DFT results

HSE06+BSE gives polar orthorhombic zirconium dioxide (+2.4% shear strain between [001] and [010]) a refractive index n at 589 nm with electron-hole interaction of 2.346. Experimentally, unstrained ZrO2 (phase not stated) has a refractive index of 2.2 (average index). DFT (r2SCAN) gives Al2 As1 Sb1 (P3m1, #156) (at 1 GPa) a ΔV/V_0 of -1.514 %. DFT (PBEsol) predicts that Ge1 Ru5 (P2/m, #10) (+1% uniaxial strain along [010]) (remark: doubtful: it relaxed to a cell whose proportions differ from the given one's by over 8%) has a wavenumber of the lowest-lying optical phonon at the Brillouin zone centre (negative if imaginary) of 60.71 cm^-1. DFT (PBEsol) predicts that BaHfF6 (R-3m) has a G_H of 21.47 GPa, a modulus of elasticity (Hill average) of 56.83 GPa, an elastic tensor component C11 of 92.35 GPa, an elastic tensor component C12 of 46.69 GPa and an elastic tensor component C13 of 26.69 GPa.